| Formula | System | Theory | Remark | Ga 1s BE shift (initial state only) vs. mean Ga BE of the defect-free film [eV] | Ga 1s binding energy shift in the initial-state approximation, relative to the same atom without the defect [eV] |
|---|---|---|---|---|---|
| amorphous indium gallium oxide with an atomic In:Ga ratio of 2:1 | Ga atom (neighbours O at 1.83, 1.89 and 1.90 Å; H at 1.53 Å; nearest metal Ga at 2.88 Å; 1.53 Å from the defect) at interstitial H (charge -1; as H on metal; nearest metals Ga at 1.5 Å, In at 2.5 Å, Ga at 2.6 Å, Ga at 3.1 Å and In at 3.4 Å) | r2SCAN | not checked against measurements; a learned potential made the glass; usually not the lowest form at this charge; includes a lasting rearrangement of the glass; without the cell's charged background, about 0.2 eV higher per unit of positive charge; with the core hole its sign may differ | 0.10 | 0.20 |